Calculations on Hf2Ti3Ni2Os3 (No. 99) with DFT (r2SCAN) yield a ρ of 13.07 g/cc, an E_hull (compound itself excluded from the hull) of 63 meV per atom, a cohesive energy E_c of 6.67 eV atom⁻¹ and a DOS(E_F) of 0.41 per eV per atom. With r²SCAN+rVV10, we obtain for Tl2VBr4F2 (No. 139) a ρ of 5.81 g/cc, an E_hull (compound itself excluded from the hull) of 16 meV per atom and a cohesive energy E_c of 3.52 eV atom⁻¹.